Computed values

| Compound | Symmetry | System | Functional | Remark | Result |
|---|---|---|---|---|---|
| amorphous indium zinc oxide with an atomic In:Zn ratio of 1:3 | - | O atom (bonded to 1 In and 3 Zn; 3.71 Å from the defect) at interstitial H (charge -1; as a hydroxyl; nearest metals Zn at 2.3 Å, Zn at 2.5 Å, Zn at 2.6 Å, In at 2.7 Å and Zn at 3.0 Å) | HSE06 on r²SCAN geometries | such values missed their lab check; a learned potential made the glass; it may ionize in a larger cell; metals trap two of the electrons, and in HSE06 such forms are almost never as stable as charge +1 | ¹⁷O quadrupole coupling C_Q (eQV_zz/h) -1.81 MHz |
| I4/mmm Pt2Si(112) under a thin melt-quenched TiN layer | - | layer of 44 atoms per nm², mean of 2 samples, 137 Å² surface cell | r²SCAN | not checked against measurements; a learned potential made the layer; so thin a layer can crystallize, which makes the result depend on the cell | k∥-conserving fraction of electron reflection 0.42; interband share of electron reflection 0.36 |
| MoCl3 adsorbed on Si-terminated tetragonal MoSi2(112) | - | - | detailed balance with unit sticking on rev-vdW-DF2 | this method missed its lab check on binding energies; some starts fell apart, so it may be short-lived | desorption rate constant at 200 °C, log10(k/s⁻¹) -32.7; desorption rate constant at 300 °C, log10(k/s⁻¹) -23.8; desorption rate constant at 400 °C, log10(k/s⁻¹) -17.6 |
| gaseous SnCl3I | - | name: trichloroiodotin | ωB97X-D3(BJ) | - | net Hirshfeld charge on the Sn atom 0.49 e; net charge on each Cl atom from Hirshfeld population analysis -0.15 e; net Hirshfeld charge on the I atom -0.02 e |
| amorphous SiO2 with 4.1 OH per nm² | - | MoO2Cl2 adsorbed on a full inhibitor layer of benzotriazole (bound by benzotriazole + OH* → C6H4N3* + H2O; 2.1 per nm²), less one molecule per cell,, 1.45 nm² cell, gas at 10 Pa | transition-state theory on rev-vdW-DF2//r²SCAN+rVV10 | not checked against measurements; a better pose may have been missed; one patch of a glass that a learned potential made; the reference layer relaxed to a lower form; the slab has a lower form; with estimated vibrations | common logarithm of the fraction of sites occupied by the intact molecule at equilibrium at 400 °C, disregarding reactions -8.8 |
| InGaZnO4 in a low-density amorphous state at 5.24 g/cm³ | - | O atom (bonded to 2 In and 2 Zn; 3.39 Å from the defect) at interstitial H (charge +1; as a hydroxyl; nearest metals Ga at 2.3 Å, Zn at 2.6 Å, In at 2.6 Å, Zn at 3.1 Å and Zn at 3.4 Å) | LAK on r²SCAN geometries | such values missed their lab check; a learned potential made the glass | ¹⁷O quadrupole coupling C_Q (eQV_zz/h) 1.71 MHz |
| RuH(PF3)* dissociation to Ru(PF3)* + H* at the (0001) surface of ruthenium | - | - | harmonic transition-state theory on rev-vdW-DF2 | this method missed its lab check on barriers; a bond is so stretched that an adsorbate may be little more than its pieces; a ligand is bound by another atom than usual | log10(kf/s⁻¹) at 200 °C 11.5; log10(kf/s⁻¹) at 300 °C 11.8; log10(kf/s⁻¹) at 400 °C 12.0; log₁₀(k_−1/s⁻¹), reverse step, per site with θ = 1 for each reacting adsorbate, T = 300 °C 10.3 |
| Mo(C6H6)(CO)3/O3 thermal ALD process for Mo on Mo(110) | - | doses: 10 Pa for 2 s then 100 Pa for 10 s, with 5 s purges | a mean-field microkinetic model on r²SCAN+rVV10//rev-vdW-DF2 (worse than guessing on published processes) | this model missed its lab check; the model has no sink for the precursor's carbon, so any that stays limits growth; saturation is unsure, as dense layers rebuild the surface; no growth of Mo, with solid MoO2 favoured; that may be false, as this functional puts deposition too far uphill; the lack of growth may be false, as a ligand can't leave in the model | net number of Mo atoms deposited per unit area per cycle at 100 °C 0.00 atoms/nm²; net number of Mo atoms deposited per unit area per cycle at 200 °C 0.00 atoms/nm² |
| clean Pt(111) surface | - | one impact of a neutral 14.3 eV Xe atom, θi = 45° from the normal, impact parameters b1 = 1.34 Å and b2 = 1.03 Å (both top-layer Pt), Ts = 0 K | r²SCAN molecular dynamics | not checked against measurements; one trajectory, not a mean | no. of slab bonds still broken at the end 0.00 |
| periclase (magnesium monoxide) | - | Se_O | DD-RSH-CAM | the host's gap may be too wide | (+/0) level relative to the valence band maximum 2.15 eV; (+/0) level's depth below the conduction band minimum 6.37 eV |
| W(C2H5) adsorbed on W(110) | - | - | rev-vdW-DF2 | this method missed its lab check | energy of formation from W(s), CH4(g) and H2(g) 1.96 eV |
| the gas-phase ion-pair formation e⁻ + Mo(C6H6) → Mo⁻ + C6H6⁺ + e⁻ | - | - | ωB97M-V//ωB97X-D3(BJ) | not checked against measurements | thermochemical threshold Eth(0 K) 9.64 eV |
| O solute at the Σ13 (431)/[-111] symmetrical tilt grain boundary of fcc Cu | - | 1 solute atom per 0.98 nm² | RPBE | only its sign in r2SCAN was checked against measurements | Rice-Wang embrittlement energy per solute atom, signed negative for embrittlers and positive for cohesion enhancers, solute not redistributed after cleavage -0.56 eV |
| elemental tantalum | Im-3m | exchange of a solute Cu atom with a neighboring Ta vacancy, 2.86 Å hop along (0.5, 0.5, 0.5) in fractional coordinates | LAK + a wind-force scattering model | the same calculation in r2SCAN missed its lab check; its sign is often wrong in transition metals | electron-wind parameter K = ρZ_wind for I ∥ jump vector, counted negative when the wind drives the atom along the electron flow 41 μΩ-cm |
| 4H-carborundum | - | Mg_Si–C_i complex, 4H polytype, charge 0, C1 symmetry, local vibrational mode: the highest of 2, mainly a stretch of C-C | r²SCAN | the structure may be metastable in r2SCAN | E_kin(atom)/E_kin(mode) for one C at 1.24 Å from the defect C 0.55; mode kinetic energy fraction on the defect C 0.44; inclination to the c axis of the motion of the carbon atom in the defect 58 deg |
| Ru(EtCp)2 adsorbed on TiN(111), with a full layer of O in the places of the next N, and H on one O in three | - | coverage 0.62 × 10¹⁴ cm⁻², molecular state | r²SCAN+rVV10 | an idealized termination | net QTAIM charge of the adsorbate 0.05 e; ΔWF on adsorption -0.10 eV |
| isolated neutral In–La atom pair | - | lowest-lying state found, unrestricted orbitals | scalar-relativistic r²SCAN | - | net unpaired electron count at an internuclear distance of 2.6 Å 4; net unpaired electron count at an internuclear distance of 2.8 Å 4 |
| hydroxylated m-ZrO2(-111) surface (4.5 bridging OH/nm²) | - | reaction OH* + BuPO3H2 → O2P(OH)Bu* + H2O (BuPO3H2 = butylphosphonic acid), in-plane cell area 1.33 nm² | ωB97M-V//r²SCAN+rVV10 | not checked against measurements | energy change of reaction from isolated reactants to adsorbed products -2.97 eV; reaction energy including product desorption, relative to the separated reactants -1.60 eV; energy required to desorb the gaseous product 1.37 eV |
| clean Si(001)-2×1 | - | band of the bend of GeH bonded to three Si (2 modes per cell) at the reacting site after the step SiH3CH3(g) → SiH2CH3* + H* (at neighbouring atoms of two dimers in one row (bare Ge and bare Ge)), 2.4 nm² cell | r²SCAN+rVV10 | not checked against measurements; this method's intensities are noisy on Si and Ge, and weak ones by twofold or more; the product may have lower forms | infrared intensity per cell for polarization perpendicular to the surface 0.0 km/mol |
| amorphous HfO2 with 6.7 OH per nm² | - | reaction [C6H6N]* + HfCl4 → Cl* + [C6H6N]HfCl3 at a full inhibitor layer of aniline (bound by aniline + OH* → C6H6N* + H2O; 4.2 per nm²), less one molecule per cell,, 1.19 nm² cell | ωB97M-V//r²SCAN+rVV10 | not checked against measurements; from a constrained structure, not a true saddle; one patch of a glass that a learned potential made; the products lie above the transition state | ETS relative to the separated reactants -0.45 eV |
| sinoite (disilicon dinitride oxide) | - | C_N–V_N complex, charge +3, spin 1/2, about C1 symmetry, nucleus: Si with 1 O at 1.61 Å, 2 N at 1.71 to 1.72 Å and 1 C at 1.81 Å, 1.81 Å from the atom with the most spin | r²SCAN on HSE06 geometries | the isotropic part lacks core polarization | Si-29 contact hyperfine constant 32.1 MHz; b(²⁹Si) (A∥ = a + 2b) -0.97 MHz |
| acac* → CH3C(O)CC(CH3)O* + H* step on the Al/Rh-terminated (110) facet of RhAl | - | acac: acetylacetonate | rev-vdW-DF2 | not checked against measurements | ΔEr (each adsorbed species calculated separately) -0.16 eV |
| gas-phase negative ion formation via e⁻ + CF3CN → CF2CN⁻ + F | - | parent molecule: trifluoroacetonitrile | CCSD(T)//ωB97X-D3(BJ) | not checked against measurements | thermochemical threshold Eth(0 K) 3.08 eV |
| NO adsorbed on a bare Si0.5Ge0.5(100) slab, p(2×2), dimers buckled | - | coverage 0.82 × 10¹⁴ cm⁻², molecular state | RPBE-D3//r²SCAN+rVV10 | the same calculation in r2SCAN+rVV10 missed its lab check; one random arrangement of the alloy; at best metastable, as a reacted form is lower in r2SCAN+rVV10; a bond of the surface opens | ΔE_ads (negative means binding) -0.72 eV |